{"formula": "Ag", "case": "thin film exposing the (001) face, about 10 Å thick, with Fe for the outermost Ag", "xc": "DFT (LDA)", "electronic DOS in a window of about ±0.2 eV centered on the Fermi energy [states/eV per atom]": 1.340, "near-EF spin polarization [%]": -77.17, "max. atomic spin moment ms [μB]": 3.057}
{"formula": "monoclinic Ga4In2Se3S3", "sg": "Cm", "case": "2D sheet, 2 layers", "xc": "HSE06@PBE", "remark": "doubtful", "electron affinity (EA) [eV]": 4.00}
{"formula": "trigonal WSSe", "sg": "P-3m1", "xc": "PBE+D3(BJ)", "harmonic mean of the directional hole effective masses [m_0]": 0.743}
{"formula": "orthorhombic GaAlPAs", "sg": "Pmc2_1", "xc": "DFT-PBEsol", "unit cell dimension a [Å]": 3.923, "cell parameter along the b axis [Å]": 6.790, "c [Å]": 6.458, "density [g cm⁻³]": 3.912, "mean NN distance [Å]": 2.386, "shortest interatomic distance d_min [Å]": 2.366}
{"formula": "SnGe", "sg": "P-3m1", "case": "(10-10) surface, 11.1 Å film, hydrogen-capped", "xc": "DFT-PBE", "remark": "doubtful: it includes the strain energy of another functional's geometry", "surface formation energy with respect to the bulk and H2 molecules [J/m^2]": 0.226}
{"formula": "monoclinic Sb4SSe3Te2", "sg": "Cm", "case": "2D sheet, 1 layer", "xc": "r2SCAN+D3(BJ)", "remark": "doubtful", "electron affinity (EA) [eV]": 4.79}
{"formula": "orthorhombic Ga3PAsSb", "sg": "Imm2", "xc": "DFT-PBEsol", "remark": "doubtful: the gap is so narrow that the bands may be inverted", "electron effective mass [m_0]": 0.03}
{"formula": "pyrite-type PdSe2 (001)", "case": "6.3 Å film", "xc": "rev-vdW-DF2", "electronic DOS in a window of about ±0.2 eV centered on the Fermi energy [states/eV per atom]": 0.248}
{"formula": "orthorhombic MoGeSi (010)", "sg": "Cmmm", "case": "4.0 Å film", "xc": "MACE-MPA-0 (machine-learned potential)", "surface energy [J/m^2]": 1.64}
{"formula": "trigonal CuCdS2", "sg": "P3m1", "xc": "MACE-MPA-0 (machine-learned potential)", "ΔHf [eV atom⁻¹]": -0.32}
{"formula": "trigonal Sn3RbCs2I9", "sg": "P-3m1", "xc": "DFT-r2SCAN", "harmonic mean of the directional hole effective masses [m_0]": 0.041}
{"formula": "monoclinic ordered SnS1.5Se0.5", "sg": "Cm", "xc": "DFT-HSE06", "computed direct band gap [eV]": 1.587}